compound	space group	case	theory	remark	lowest principal value of the elastic dipole (positive if it expands the crystal) (charge -3, Fermi level at the valence band top) [eV]	middle principal value of the elastic dipole (positive if it expands the crystal) (charge -3, Fermi level at the valence band top) [eV]	highest principal value of the elastic dipole (positive if it expands the crystal) (charge -3, Fermi level at the valence band top) [eV]
monoclinic hafnium dioxide	#14	nearest-neighbor V_{Hf}–W_{Hf} pair, ground-state configuration in each charge state	DFT-r2SCAN	the supercell may bias an open shell's anisotropy; not checked against measurements	-3.0	-1.5	12.5